Simulation summary

According to r2SCAN+rVV10, Br7KSr3 (C2/m) has a volume of 34.5 Å³/atom.
At the r2SCAN+U level, MgNb4O12V (P1) shows a hole mass (at 6° from c) of 15 m_e.
According to DFT (r2SCAN), La2O6RhSr (P21/c) has a site moments (Rh) of 0.55 μB.
At the DFT (r2SCAN) level, B2 TiNi (Pm-3m) shows a shear modulus of 34.5 GPa, a Young's modulus of 97.2 GPa, a Poisson ratio of 0.41, a density of 6.63 g/cm³, a hydrostatic bulk modulus of 175 GPa and a universal anisotropy index of 0.77. In the lab, TiNi (Pm-3m) shows a Young's modulus of 83 GPa (austenite), a Poisson's ratio of 0.33 (austenite), a density of 6.45 g/cm³ (austenite, typical value for wire) and a bulk modulus of 140 GPa (B2). In the lab, TiNi (phase not stated) shows a shear modulus of 27 GPa (parent (austenite) phase).
At the DFT (r2SCAN) level, Ni3Zn (C2/m) shows a resistivity times mean free path along worst axis of 9.07 ×10⁻¹⁶ Ω m² and a spin polarisation of current of 44 %.
At the DFT (r2SCAN) level, CaIn4Y5 (P4/mmm) shows a states at the Fermi level per eV per atom of its element (Ca 3d) of 0.58, a states at the Fermi level per eV per atom of its element (Y 4d) of 0.65, a states at the Fermi level per eV per atom of its element (In 5s) of 0.029 and a states at the Fermi level per eV per atom of its element (In 5p) of 0.18.
According to hybrid DFT (HSE06), HfZrSeS5 (Pm) has a computed band gap of 1.77 eV.
According to DFT (r2SCAN), MgZr (P4/nmm) has a resistivity times mean free path along worst axis of 25.3 ×10⁻¹⁶ Ω m².
According to r2SCAN+SOC, Br2CeS2 (C2/m) has a valence spin splitting of 0.00 meV, a valence spin splitting coefficient α of 0.00 eV Å, a conduction spin splitting of 0.00 meV and a conduction spin splitting coefficient α of 0.00 eV Å.
At the DFT (r2SCAN) level, Ta3Ti (Fm-3m) shows a shear modulus of 44.3 GPa, a Young's modulus of 122 GPa, a Poisson ratio of 0.38, a density of 13.7 g/cm³, a hydrostatic bulk modulus of 168 GPa and a universal anisotropy index of 0.29.
At the DFT (r2SCAN) level, Sr2Rh3Ge (R-3m) shows a states at the Fermi level of 0.49 per eV per atom.
At the r2SCAN+U level, NiMn2V3(PO4)6 (R3) shows an other spins edge below the valence band top of 0.21 eV and an other spins edge above the conduction band bottom of 0.00 eV.
According to r2SCAN+rVV10, C9H6CoN6O2 (C2/m) has an electron effective mass of 30.00 m_e.
According to DFT (r2SCAN), H2Li2MgN2 (Pbcn) has an electron density of states mass of 0.41 m_e, an effective density of conduction states at 300 K of 6.5e+18 per cm³, a distance to the next conduction band of 1.03 eV, a hole mass of 1.3 m_e, a hole density of states mass of 1.4 m_e and an effective density of valence states at 300 K of 4.4e+19 per cm³.
According to r2SCAN+rVV10 shifted to the HSE06 gap, C14H10ClN3Pd (C2/c) has a refractive index at 589 nm (at 41° from c) of 1.64, a refractive index at 589 nm (along b) of 2.27 and a refractive index at 589 nm (at 30° from a) of 2.67.
According to r2SCAN+rVV10, Br5CdCs2Cu (Cmc21) has an electrons per atom (filled shells, Cs 5p) of 6.0, a band centre from the valence band top (filled shells, Cs 5p) of -8.43 eV, an electrons per atom (filled shells, Cu 3d) of 9.9, a band centre from the valence band top (filled shells, Cu 3d) of -0.64 eV, an electrons per atom (filled shells, Cd 4d) of 10 and a band centre from the valence band top (filled shells, Cd 4d) of -9.01 eV.